First-principles data

fcc Ti; PBEsol; density of states within about 0.2 eV of the Fermi energy: 1.643 states/eV per atom; ⟨v_F⟩: 3.563 10⁵ m/s; Voigt–Reuss–Hill shear modulus: 38.11 GPa; aggregate Young's modulus Y (VRH): 103.1 GPa; elastic constant C11: 142.0 GPa; elastic constant C12: 104.0 GPa; vs experiment: Ti (P63/mmc): shear modulus = 44.8 GPa (polycrystal, 298 K), Young's modulus = 115.7 GPa (293 K)
C4Br2F6Te (C2/c, #15), at 4.5 GPa; rev-vdW-DF2; hole effective mass m_h* harmonically averaged over directions: 1.450 m_0
Pb2SnTiO6 (P4mm, #99); r2SCAN; electron band mass: 0.51 m_0
Y2Pt2In (P4/mbm, #127); optB88-vdW (remark: doubtful); density of states within about 0.2 eV of the Fermi energy: 0.541 states/eV per atom
CoPt7Si2 (I4/mmm, #139); MS0; density of states within about 0.2 eV of the Fermi energy: 0.447 states/eV per atom; spin polarization near E_F: -0.48 %; maximum local spin moment: 2.427 μB
BeCd2SeTe2 (Imm2), on the lattice of BeZn2SeTe2; HSE06 (remark: doubtful); hole effective mass m_h* harmonically averaged over directions: 0.295 m_0
Fe4Co2PtNi3 (Amm2, #38), at 3 GPa; r2SCAN; volume per atom: 12 Å³/atom
V3Ga3Al2 (Pmmm, #47); HSE06; formation energy: -0.2 eV per atom